Simulation summary

AuAsO4 (space group #82), (100) slab, 6.0 Å slab | r²SCAN+D3(BJ) | ionization potential: 7.95 eV